DFT results

parallel bilayer of MoSi2N4 in AbBcBbA AbBcBbA stacking, at 8 GPa vertical pressure, sites listed from the bottom up, capitals for anions | HSE06-D3(BJ) on r2SCAN+rVV10 geometries (remark: not checked against measurements; sensitive to the layer spacing, which this method didn't relax) | energy (enthalpy) relative to AbBcBbA BcCaCcB stacking 244.63 meV per unit cell